r2SCAN+rVV10 with independent particles and HSE06's gap, where absorption reaches 1 per μm run on InAlN2 [Pna21] finished: threshold energy hν for an absorption coefficient of 1 per micron = 2.83 eV